Simulation summary

Q: What does r2SCAN+rVV10 give for monolayer α-In2Se3-type Ga2S2Se whose planes run S, Ga, Se, Ga, S from the bottom (coherent polarization switching at fixed lattice, from fourfold-coordinated metal at the bottom and sixfold at the top, s = path length over all atoms) (remark: not checked against measurements)?
A: The vertical position of the middle anion relative to the mean of the two metal heights (positive up) at s = 0.31 Å is 0.33 angstrom, the vertical position of the middle anion relative to the mean of the two metal heights (positive up) at s = 0.54 Å is 0.31 angstrom, the vertical position of the middle anion relative to the mean of the two metal heights (positive up) at s = 0.82 Å is 0.28 angstrom, the vertical position of the middle anion relative to the mean of the two metal heights (positive up) at s = 1.1 Å is 0.22 angstrom, the vertical position of the middle anion relative to the mean of the two metal heights (positive up) at s = 1.4 Å is 0.16 angstrom and the vertical position of the middle anion relative to the mean of the two metal heights (positive up) at s = 1.61 Å is 0.11 angstrom.